[r2SCAN+rVV10] CdZn4Te5 (I-4): bulk modulus K = 50 GPa
[PET-MAD, anharmonic (SCPH), on a structure that the potential relaxed and DFT didn't] Hf6NiGa2 (P-62m, No. 189), temperature: 300: lowest static phonon frequency in the supercell at 300 K (SCPH, machine-learned potential) = 39 cm-1, static-limit frequency of the lowest-lying mode that doubles the unit cell, from SCPH at 300 K with a machine-learned force field = 49 cm-1, σ^A (300 K, SCPH, MLIP, incl. zero-point motion) = 0.19, vibrational free energy F_vib at T = 300 K (SCPH, ML potential) = -43.4 meV/atom, dynamical stabilization temperature (SCPH, machine-learned potential) = 0.0 K, anharmonicity score at 300 K for classical nuclei from SCPH with an ML potential = 0.19